Task: estimate the DFT-r2SCAN result for beta-HgB₄O₇.
Answer: lattice parameter a 10.68 Å, b 4.391 Å and unit-cell edge length c 4.193 Å

Q: What does HSE03 give for the Sb_Pb defect in a sheet of At1 F1 Pb1 (on 1 of 8 sublattice sites) (remark: doubtful)?
A: The ionisation energy is 5.33 eV.